| Crystal | Case | Method | Remark | Result |
|---|---|---|---|---|
| amorphous In-Ga-Zn oxide (In:Ga:Zn = 4:2:3) | O atom (bonded to 2 In and 2 Zn; 3.91 Å from the defect) at interstitial H (charge -1; as H on metal; nearest metals In at 1.9 Å, In at 1.9 Å, Ga at 2.8 Å, Ga at 2.9 Å and In at 3.2 Å) | r²SCAN | such values missed their lab check; a learned potential made the glass; usually not the lowest form at this charge | ¹⁷O quadrupole coupling C_Q (eQV_zz/h) -1.01 MHz; EFG asymmetry parameter η 0.81 |
| amorphous In-Ga-Zn oxide (In:Ga:Zn = 3:1:2) | O atom (bonded to 2 In and 1 Ga; 3.38 Å from the defect) at interstitial H (charge +1; as a hydroxyl; nearest metals In at 2.6 Å, In at 2.6 Å, In at 2.7 Å, In at 3.1 Å and In at 3.3 Å) | LAK on r²SCAN geometries | such values missed their lab check; a learned potential made the glass | ¹⁷O quadrupole coupling C_Q (eQV_zz/h) 4.93 MHz |